DFT results

| Crystal | Space group | Case | Theory | Remark | Result |
|---|---|---|---|---|---|
| wurtzite AlN | P63mc | Tc on Al's site, charge -2, spin 2, about Cs symmetry, nucleus: Al with 4 N at 1.82 to 1.91 Å, 3.33 Å from the atom with the most spin, mean of 2 alike | r2SCAN on HSE06 geometries | - | e²qQ/h of ²⁷Al -5.20 MHz; integrated spin magnetization in the atom's Voronoi volume 0.010 electrons |
| hydroxylated monoclinic HfO2(-111) slab carrying 2.3 bridging and 2.3 terminal OH groups per square nanometer | - | band of the bend of OH bonded to Hf (one mode per cell) at the reacting site before the step O-H* + MoF6 → O-MoF5* + HF, 1.3 nm² cell | PBEsol | not checked against measurements; other bonds also changed, which the equation doesn't show; rough, from few k-points | infrared intensity per cell, sum of the two in-plane polarizations 150 km/mol |
| Si–O bond-breaking reaction of the SiO2 model cluster Si(OH)F2-OSi(OH)3 with HF and H3PO4 in water | - | 3 further explicit waters, etchant at 1 mol/L, its parts already together, associative path | LC-ωPBE-D3(BJ)/SMD//B3LYP-D4 | this method missed its lab check | ΔGRC relative to isolated reactants (T = 25 °C) 12.7 kJ/mol; free energy of TS1 (Si–F formation with H transfer) relative to the isolated reactants at 25 °C 35.2 kJ/mol; ΔG of the first intermediate (adduct) vs. separated reactants at 25 °C 2.1 kJ/mol; ΔG of the second intermediate vs. separated reactants (adduct, 25 °C) 39.1 kJ/mol; ΔG(TS3, Si–O cleavage) vs. separated reactants at 25 °C 41.5 kJ/mol; ΔGPC relative to isolated reactants (T = 25 °C) 36.3 kJ/mol |
| CoF2 (110) surface | - | reaction Co(acac)* + F* → Co vacancy + CoF(acac)(g) at a top Co atom (originally bonded to 5 F), 1.25 nm² cell | rev-vdW-DF2//r2SCAN+rVV10 | not checked against measurements; its electronic state is in doubt | energy change on desorption of the etch product 3.09 eV |
| reaction SiH3SiH2* → SiH3* + SiH2* on Ni-terminated δ-Ni2Si(100) (axes b < a < c) precovered with 13.4 Si per nm² | - | 1.05 nm² cell | r2SCAN+rVV10//rev-vdW-DF2 | the same calculation in rev-vdW-DF2 missed its lab check on clean surfaces' barriers; the surface itself rearranges; the clean surface was searched harder than the layer; the clean surface's value is doubtful | transition-state energy relative to that on the clean surface, both referenced to the gas phase 2.98 eV |
| cubic Y2O3 | Ia-3, no. 206 | vacancy–F defect pair (v_O–F_O), charge 0, spin 1/2, about C1 symmetry, nucleus: Y with 6 O at 2.24 to 2.36 Å, 3.76 Å from the atom with the most spin | r2SCAN on HSE06 geometries | hardly checked against measurements for such a metal; the orbital term is left out, and may be large; the isotropic part lacks core polarization | A_iso(⁸⁹Y) -9.07 MHz; anisotropic ⁸⁹Y hyperfine parameter b (A∥ = a + 2b) -2.18 MHz |
| aqueous acid hydrolysis with H3O⁺ of the Ti–O bond of TiF3–OSi(OH)3 (cluster model of Ti silicate) | - | 3 further explicit waters, etchant at 1 mol/L, hydrolysis | r2SCAN-D4/SMD//B3LYP-D4 | this method missed its lab check; includes the metal's uptake of water; the metal may hold too few waters; forms with a further bridge, which can be much lower, were left out | ΔGRC relative to isolated reactants (T = 25 °C) -14.7 kJ/mol; free energy change from the separate reactants to the Ti-O bond-breaking transition state at 25 °C 35.2 kJ/mol; ΔGPC relative to isolated reactants (T = 25 °C) -9.9 kJ/mol |
| NiCl2 + HI → NiHCl2I (gas phase, oxidative addition) | - | - | ωB97X-D3(BJ) | spin-contaminated; a species has a lower, rearranged form | internuclear distance R(I-H) of the ruptured bond in the reaction product 4.03 Å; residual I···H Mayer bond order in the product after cleavage of that bond 0.04; newly formed Ni–I bond distance in the product 2.63 Å; MBO(Ni–I) for the new bond in the product 0.47; newly formed Ni–H bond distance in the product 1.42 Å; MBO(Ni–H) for the new bond in the product 0.77 |